Y₂CoZn [#123] by r2SCAN meta-GGA => reflectance at a wavelength of 450 nm 41 %, reflectance at a wavelength of 550 nm 42 %, reflectance at a wavelength of 633 nm 46 %, reflectance at a wavelength of 650 nm 45 %